| formula | space group | case | method | remark | result |
|---|---|---|---|---|---|
| Ta5Nb2Co6 | R-3m | - | MACE-MPA-0 (machine-learned potential) | - | formation energy -0.26 eV/atom |
| O3 V1 Zn1 | Cmcm | - | hybrid DFT (HSE06) | - | largest spin moment on one atom 0.788 μB; hole mass (harmonic mean over directions) 4.975 m_e |
| Gd1 O2(010) slab | C2/m | 7.8 Å film | SevenNet-l3i5 (machine-learned potential) | - | surface energy 1.06 J/m2 |
| In1 Sb1 Te3 | Pnma | nanosheet, 3 layers | r2SCAN+D3(BJ) | - | electron affinity 4.41 eV |
| Ga2 Se1 Te1 | P-6m2 | neutral vacancy on the Se sublattice, 32-atom cell, from the pure elements | rev-vdW-DF2 | doubtful: the cell, or its vacuum, may be too small for this result | formation energy 2.76 eV |
| Cu2Sb-type MnAlGe | P4/nmm | Zn substituting for Ge, 1 in 8 | DFT (r2SCAN) | - | density of states within about 0.4 eV of the Fermi level 0.345 states/eV per atom; spin polarisation near the Fermi level 7.15 %; net spin moment of the cell 17.52 μB; largest spin moment on one atom 2.464 μB |
| Ag5 Al10 Cd1 | Cm | close pair | DFT (r2SCAN) | doubtful: the cells may differ in a second way, such as a distortion that only some of them made, so their differences needn't come from the stated change | interaction energy of the pair (negative for attraction) -0.147 eV |
| Hf1 S4 Se2 Ti1 Zr1 | Cm | - | r2SCAN+D3(BJ) | - | hole mass (harmonic mean over directions) 0.298 m_e; energy of mixing from Hf2TiS4Se2 and Zr2TiS4Se2 in the Cm structure -0.826 meV/atom |
| Ga2 Se6 Zn3 | R3 | As substituting for Se (site 1 of 4), 1 in 18 | DFT-PBEsol | - | substitution energy 1.73 eV |
| MgCd2S3 | Cmc21 | (100) surface, 6.1 Å film | HSEsol+SOC | - | electron affinity 3.51 eV |
| Ir1 Ta2 W2 | I4/mmm | - | DFT (LDA) | - | density of states within about 0.4 eV of the Fermi level 0.802 states/eV per atom |
| MgSnO2 | Ama2 | (010) surface, 9.3 Å film | HISS | - | electron affinity 2.14 eV |
| Br1 Sb1 Sr2 | I4_1/amd | - | SevenNet-0 (machine-learned potential) | - | volume 36.3 Å³/atom |
| Ag3 Hg5 Sc2 Y2 | P1 | - | PET-OMat-S (machine-learned potential) | doubtful: the cell and its end members may not have kept one structure | energy of mixing from YScAg4 and YScHg4 in the C2/m structure 0.595 meV/atom |
| Ge1 Sn1 | R3m | - | DFT (LDA) | - | density of states within about 0.4 eV of the Fermi level 0.081 states/eV per atom |
| F2 O6 P2 Sn1 | P-3 | Ge substituting for P, 1 in 6 | r2SCAN+D3(BJ) | - | net spin moment of the cell 1 μB; largest spin moment on one atom 0.207 μB |
| Nb6 Pd1 W1(100) slab | I4/mmm | 9.2 Å film | DFT-PBEsol | - | surface energy 2.48 J/m2 |
| Y7Co2Te2 | Imm2 | P substituting for Te (8-fold site), 1 in 6 | SevenNet-l3i5 (machine-learned potential) | - | substitution energy -0.12 eV |
| ZrCuAl2 | C2/m | neutral Cu-on-Al antisite, 36-atom cell, from the pure elements | hybrid DFT (HSE06) | doubtful: it includes the strain energy of another functional's geometry | formation energy 0.61 eV |
| Au2 Zr1 | - | film with its surfaces parallel to the (100) planes, about 7 Å thick, with Pd for the outermost Au | DFT-PBEsol | - | mean distance to the nearest neighbour 2.723 Å; height between the outermost atoms 4.951 Å; distance from a replaced site to the nearest atom of the rest of the film 2.685 Å |
| Pt1 Se6 Ti1 V1 | Cm | nanosheet, 1 layer | HSE06+D3(BJ) | doubtful: the run may have ended in a false, metastable or unconverged electronic or spin state | calculated band gap 0.00 eV |
| Hf2SeTe3 | Pm | - | rVV10 | without LO-TO splitting | highest zone-center phonon 184 cm-1 |
| Fe1 Mo4 Ta5 | P4/mmm | neutral vacancy on the Fe sublattice, 40-atom cell | DFT-PBEsol | doubtful | net spin moment of the cell 0.726 μB |
| Au1 Bi1 Ca1 Se3(010) slab | P2_1/m | 6.0 Å film | DFT-PBEsol | - | ionization potential 5.02 eV |